N-on-O substitutional defect near the amorphous HfO₂/amorphous In₂O₃ heterointerface, 2.3 angstroms inside the In₂O₃ (amorphous) from interface 1 / TASK (remark: one site in one model; shallow levels aren't counted; includes a wider rearrangement of the stack) / stable charge state at the a-In₂O₃ VBM: 5 e / stable defect charge for the Fermi level at the bottom of the conduction band of amorphous In₂O₃: -1 e